{"formula": "amorphous InGaZnO4 with a low mass density of 5.24 g cm⁻³", "case": "H atom (neighbours Ga at 1.55 Å (which has 3 O); nearest O at 2.70 and 2.79 Å) at an O vacancy holding two H (charge 0; as two H on metals; the missing O was bonded to 2 Ga and 1 Zn; nearest metals Ga at 1.9 Å, Zn at 2.1 Å, Ga at 2.2 Å, In at 3.4 Å and Ga at 3.7 Å)", "xc": "LAK on r²SCAN geometries", "remark": "such values missed their lab check, which had only other elements; a learned potential made the glass", "quadrupole coupling C_Q of ²H [MHz]": 0.078, "field-gradient asymmetry η": 0.02}
{"formula": "amorphous In-Ga-Zn oxide (In:Ga:Zn = 2:3:1)", "case": "O atom (bonded to 1 In and 2 Ga; 3.28 Å from the defect) at an O vacancy (charge +2; the missing O was bonded to 1 In, 2 Ga and 1 Zn; nearest metals Ga at 1.9 Å, Ga at 2.2 Å, Zn at 2.3 Å, In at 2.7 Å and Ga at 3.0 Å)", "xc": "r2SCAN", "remark": "not checked against measurements; a learned potential made the glass; without the cell's charged background, about 0.2 eV higher per unit of positive charge; with the core hole its sign may differ", "initial-state O 1s binding-energy shift (relative to its element's mean in the defect-free film) [eV]": 0.41, "initial-state O 1s binding-energy shift (relative to the same atom without the defect) [eV]": 0.17}
{"formula": "monoclinic HfO2(010) between W(110) electrodes", "case": "W atom (bonded to 2 O at 2.21 to 2.23 Å, 7 W at 2.74 to 3.35 Å and 1 Hf at 3.61 Å; in the electrode's outer plane) in a stack", "xc": "r²SCAN ΔSCF", "remark": "atoms' shifts narrowly missed their lab check; one small model of the interface", "core-level W 4f7/2 binding energy (from the Fermi level, calibrated to one measured line) [eV]": 31.52, "core-level W 4f binding-energy shift (relative to the mean line inside the electrode) [eV]": 0.50}
{"formula": "N(CH3)2(ads) → CH3NCH2(ads) + H(ads) on Si-terminated RhSi(011) (MnP type, axes b < a < c)", "xc": "harmonic transition-state theory on RPBE//rev-vdW-DF2", "log10 of the forward rate constant in s⁻¹ (200 °C)": 3.4, "log10 of the forward rate constant in s⁻¹ (300 °C)": 4.9, "log10 of the forward rate constant in s⁻¹ (400 °C)": 6.0, "log10 of the backward rate constant in s⁻¹ (300 °C, per site at unit coverages)": 9.7}
{"formula": "methylated amorphous SiO2 as a model for SiOCH, with 2.8 Si–CH3 nm⁻² and 1.4 OH nm⁻²", "case": "(dimethylamino)trimethylsilane adsorbed, supercell area of 1.45 nm²", "xc": "r²SCAN+rVV10", "remark": "one patch of a glass that a learned potential made; the slab may have a lower form", "shortest distance from the molecule's N to the surface's H [Å]": 1.68, "net Bader charge of the adsorbed molecule [e]": 0.08}
{"formula": "amorphous 5:1:6 indium-gallium-zinc oxide", "case": "Zn atom (bonded to 4 O at 1.92 to 2.10 Å), defect-free quenched configuration #4", "xc": "HSE06 on r²SCAN geometries", "remark": "such values missed their lab check; a learned potential made the glass", "quadrupole coupling C_Q of ⁶⁷Zn [MHz]": 26.9}
{"formula": "Si_ad on Si-terminated C49-TiSi2(110)", "case": "surface reconstructed within the as-cleaved cell, lowest-energy structure found", "xc": "PBEsol", "remark": "the same calculation in r2SCAN missed its lab check on pure metals' adatoms; its lowest form is 2 × Si vacancy plus 3 × Si adatom; a lower form of the defect may exist; uses lower magnetic states in which it wasn't relaxed; another, rearranged cut of this plane is lower; this form of the face wouldn't be stable in equilibrium", "migration barrier (along [001]) [eV]": 1.09, "saddle-point energy relative to the unreconstructed defect (along [001]) [eV]": 0.34}
{"formula": "adsorbed ZrCl4 on hydroxylated bixbyite-type Y2O3(111), 3.1 bridging OH/nm²", "case": "coverage 0.52 per nm², reacted: split into ZrCl3 (on O and Y) and Cl (on Y), 1 Zr-Cl bond opened", "xc": "HSE06-D3//r²SCAN+rVV10", "remark": "not checked against measurements; other products may be lower", "reactive adsorption energy from the gas (negative if exothermic) [eV]": -5.72}
{"formula": "wurtzite-phase AlN in which 25% of the cations are replaced by magnesium and 25% by zirconium, with the substituents filling entire cation columns along the polar axis", "case": "monodomain state, Al24Mg12Zr12N48 cell at its equilibrium lattice parameters", "xc": "HSE06", "remark": "not checked against measurements", "piezoelectric constant e33 [C/m²]": 2.82, "piezoelectric constant e31 [C/m²]": -0.79, "piezoelectric constant e15 [C/m²]": -0.21, "piezoelectric constant e31,f of a clamped film [C/m²]": -2.42}
{"formula": "RuCp2 adsorbed on hydroxylated β-Ga2O3(010), with 5.8 terminal OH and 5.8 bridging OH per nm²", "case": "molecular adsorption, coverage 0.73 nm⁻²", "xc": "ωB97M-V//r²SCAN+rVV10", "remark": "not checked against measurements", "adsorption energy (negative if bound) [eV]": -0.95}
{"formula": "YAuIn", "sg": "No. 189", "case": "r2SCAN-optimized geometry", "xc": "LAK", "mean Fermi velocity [×10⁵ m/s]": 6.16}
{"formula": "the reaction cyclo[CH2CHCHCHCHCH]* → C6H6* + H* on Mo/N-terminated β-Mo2N(001)", "xc": "harmonic transition-state theory on rev-vdW-DF2", "remark": "this method missed its lab check on barriers", "log10 of the forward rate constant in s⁻¹ (200 °C)": 11.7, "log10 of the forward rate constant in s⁻¹ (300 °C)": 11.9, "log10 of the forward rate constant in s⁻¹ (400 °C)": 12.1, "log10 of the backward rate constant in s⁻¹ (300 °C, per site at unit coverages)": 4.2}
{"formula": "gas-phase dissociation SnH(NMe2)⁺ → SnH⁺ + NMe2", "xc": "ωB97M-V//ωB97X-D3(BJ)", "remark": "not checked against measurements", "dissociation energy at 0 K [eV]": 2.19}
{"formula": "L12 Al3Sc", "case": "Ti_Sc", "xc": "RPBE", "remark": "not checked against measurements", "isotropic principal value of the elastic dipole (positive if it expands the crystal) [eV]": -3.6}
{"formula": "stepped Ir(211) with one Ir atom at a depth of 2.2 Å replaced by N", "case": "N displaced from the lattice site after relaxation", "xc": "r²SCAN+rVV10 on rescaled rev-vdW-DF2 geometries", "remark": "the same calculation in rev-vdW-DF2 missed its lab check on pure metals; metastable, as the impurity lies over 1 eV lower away from the site", "substitution energy (N taken from gaseous NH3 minus 3/2 H2, Ir returned to solid Ir) [eV]": 3.97, "segregation energy (from the like site 4.6 Å deep, negative if this site is favored) [eV]": -0.76}
{"formula": "TaSi2", "sg": "No. 180", "case": "vacancy-assisted Ni migration, occupying the Si lattice site, associated with a missing Si atom", "xc": "r2SCAN", "remark": "this method missed its lab check", "activation energy of diffusion at a fixed vacancy concentration [eV]": 1.16}
{"formula": "polar orthorhombic (Pca21) HfO2 with Ba on 3.12% of the cation sites and compensating vacancies on 1.56% of the O sites", "case": "(111) film, -3% biaxial strain, one Hf31BaO63 SQS", "xc": "r²SCAN+rVV10", "mean Bader charge of Ba [e]": 1.51, "mean Bader charge of Hf [e]": 2.72, "mean Bader charge of O [e]": -1.36}
{"formula": "H3O⁺-mediated hydrolysis of the Si–C bond of the SiC or SiCO model cluster Si(CH2SiH3)2F-CH2SiH3 in water", "case": "1 M etchant, +3 explicit H2O, direct reaction, no adduct formed", "xc": "r²SCAN-D4/SMD//B3LYP-D4", "remark": "this method missed its lab check; the change with temperature is unreliable; probably too high, as the hydronium must stay beside the bond", "log10 of the Eyring rate per bond in s⁻¹ (80 °C, 1 mol/L of etchant)": -12.5, "log10 of the Eyring rate per bond in s⁻¹ (160 °C, 1 mol/L of etchant)": -9.4}
{"formula": "Cu (111), bare", "case": "reaction Hf(NMe2)4 → C8H23HfN4* + H* (by C-H scission; Hf(NMe2)4 = tetrakis(dimethylamido)hafnium) at a full inhibitor layer of acetic acid (bound by AcOH → C2H3O2* + ½ H2; 6.7 per nm²), 10 Pa gas pressure, 1.48 nm² cell", "xc": "transition-state theory on r²SCAN+rVV10", "remark": "not checked against measurements; the inhibitors move aside, over an unknown barrier; with estimated vibrations", "Arrhenius activation energy of the reaction from the adsorbed state (250 °C) [eV]": 1.06, "log10 of the prefactor of the reaction from the adsorbed state in s⁻¹ (250 °C)": 9.9, "log10 of the rate constant of the reaction from the adsorbed state in s⁻¹ (250 °C)": -0.3, "log10 of the reverse rate constant in s⁻¹ (250 °C)": 4.6, "log10 of the reaction probability per collision (250 °C)": -14.9}
{"formula": "slab of orthorhombic Hf0.5Zr0.5O2 between the (001) faces of two tungsten electrodes", "case": "O atom (bonded to 1 W at 2.00 Å and 3 Zr at 2.12 to 2.44 Å; 1.9 Å into the orthorhombic Hf0.5Zr0.5O2 from the electrode's outer plane that the polarization points away from) in a stack", "xc": "r²SCAN ΔSCF", "remark": "atoms' shifts narrowly missed their lab check; one small model of the interface; the oxide's binding energies are probably too high", "core-level O 1s binding energy (from the Fermi level, calibrated to one measured line) [eV]": 530.76}
{"formula": "wurtzite AlN co-doped with Sr (4.17% of cation sites) and Ti (4.17% of cation sites)", "case": "unstressed, disorder represented by a single Al44Sr2Ti2N48 quasirandom cell", "xc": "HSE06", "remark": "the same calculation in r2SCAN+rVV10 missed its lab check", "electromechanical coupling kt² [%]": 7.9}
{"formula": "Si-I", "case": "Sn_Si, 1 × 10²⁰ neutral defects per cubic centimeter", "xc": "r²SCAN + T-matrix and Boltzmann transport", "remark": "this method missed its lab check", "mean phonon-defect scattering rate from the force-constant change alone (1 THz) [ns⁻¹]": 0.0055, "mean phonon-defect scattering rate from the force-constant change alone (1.5 THz) [ns⁻¹]": 0.029, "mean phonon-defect scattering rate from the force-constant change alone (2 THz) [ns⁻¹]": 0.11, "mean phonon-defect scattering rate from the force-constant change alone (3 THz) [ns⁻¹]": 1.5, "mean phonon-defect scattering rate from the force-constant change alone (4 THz) [ns⁻¹]": 21, "mean phonon-defect scattering rate from the force-constant change alone (6 THz) [ns⁻¹]": 20}
{"formula": "individual Ru ad-atom on Ru(0001) whose topmost layer has one in four atoms replaced by Ti", "xc": "transition-state theory on RPBE with r²SCAN+rVV10's prefactor", "remark": "not checked against measurements; the added element's arrangement is assumed", "rate per path of hopping in the easiest direction (25 °C) [s⁻¹]": 50, "rate per path of hopping in the easiest direction (100 °C) [s⁻¹]": 7700, "rate per path of hopping in the easiest direction (250 °C) [s⁻¹]": 2.4e+06, "rate per path of hopping in the easiest direction (400 °C) [s⁻¹]": 5.8e+07}
{"formula": "hydroxylated α-Al2O3(0001), with 15.3 bridging OH per nm²", "case": "reaction O-H* + SiMe3(NC4H8) → O-SiMe3* + pyrrolidine (first ligand exchange), 1.37 nm² cell", "xc": "HSE06-D3(BJ)//r²SCAN+rVV10", "remark": "not checked against measurements", "adsorption energy before reaction (negative if bound) [eV]": -0.98, "reaction energy (from the separated reactants to the separated products) [eV]": -0.58, "reaction energy (from the separated reactants to the adsorbed products, before desorption) [eV]": -1.08, "desorption energy of the gaseous product [eV]": 0.50}
{"formula": "Mo(OH)Cl4* + H* -> MoCl4* + H2O* on Mo (321)", "xc": "harmonic transition-state theory on optB88-vdW//rev-vdW-DF2", "remark": "the same calculation in rev-vdW-DF2 missed its lab check on barriers; only an estimate, as no saddle converged", "log10 of the forward rate constant in s⁻¹ (200 °C, per site at unit coverages)": 4.8, "log10 of the forward rate constant in s⁻¹ (300 °C, per site at unit coverages)": 6.7, "log10 of the forward rate constant in s⁻¹ (400 °C, per site at unit coverages)": 8.0}
{"formula": "bare (100) face of TiN", "case": "reaction Ru(EtCp)2 → C14H17Ru* + H* (by C-H scission, on the surface's metal atoms; Ru(EtCp)2 = bis(ethylcyclopentadienyl)ruthenium) at a full inhibitor layer of trimethoxy(propyl)silane (bound by Si(nPr)(OMe)3 → SiC5H13O2* + CH3O*; 1.7 per nm²), 10 Pa gas pressure, 1.78 nm² cell", "xc": "transition-state theory on rev-vdW-DF2//r²SCAN+rVV10", "remark": "not checked against measurements; from a constrained structure, not a true saddle; its electronic state is in doubt; other bonds change too; with estimated vibrations", "Arrhenius activation energy of the reaction from the adsorbed state (250 °C) [eV]": 2.14, "log10 of the rate constant of the reaction from the adsorbed state in s⁻¹ (250 °C)": -7.2}
{"formula": "W", "sg": "No. 229", "case": "helium interstitial at a screw dislocation with Burgers vector b = 1/2⟨111⟩, b = 1/2⟨111⟩, ξ ∥ ⟨111⟩, defect repeated periodically every 8.2 Å along the line", "xc": "RPBE on PBEsol geometries", "remark": "the same calculation in r2SCAN missed its lab check", "binding energy to the dislocation (positive if they attract) [eV]": 1.36}
{"formula": "hexagonal GaN", "case": "Ga_N, charge 0, spin 1, about C3v symmetry, nucleus: N with 4 Ga at 1.92 to 1.97 Å, 3.39 Å from the atom with the most spin, mean of 3 alike", "xc": "r²SCAN on HSE06 geometries", "net spin on the atom (in its Voronoi cell) [electrons]": 0.034}
{"formula": "fcc Li", "xc": "r2SCAN", "remark": "not checked against measurements", "squared Drude plasma energy [eV²]": 47.5}
{"formula": "gas-phase reaction GeF3Cl → GeF2Cl + F", "xc": "a collision-limit estimate on ωB97M(2)//PBE0-D3(BJ)", "remark": "not checked against measurements", "log10 of an upper bound on the high-pressure rate constant in s⁻¹ (200 °C)": -38.7, "log10 of an upper bound on the high-pressure rate constant in s⁻¹ (300 °C)": -28.8, "log10 of an upper bound on the high-pressure rate constant in s⁻¹ (400 °C)": -21.9}
{"formula": "amorphous 3:1:2 indium-gallium-zinc oxide", "case": "In atom (bonded to 4 O; to 5 O without the defect; 2.14 Å from the defect) at an O vacancy (charge 0; the missing O was bonded to 4 In; nearest metals In at 1.7 Å, In at 2.1 Å, In at 2.2 Å, In at 2.4 Å and Ga at 3.4 Å)", "xc": "r2SCAN", "remark": "such values missed their lab check, which had only other elements; a learned potential made the glass; includes a lasting rearrangement of the glass", "quadrupole coupling C_Q of ¹¹⁵In [MHz]": 191, "field-gradient asymmetry η": 0.80}
{"formula": "B-Ta2O5", "case": "Ar_i, at the chemical-potential limit giving the lowest formation energy, Δμ(Ar) = 0 eV (elemental reference)", "xc": "r²SCAN with HSE06 band edges", "remark": "a lower state may be missing; the guest may have taken a host atom's site; not checked against measurements", "formation energy with Fermi level at valence band top (charge +3) [eV]": 0.12}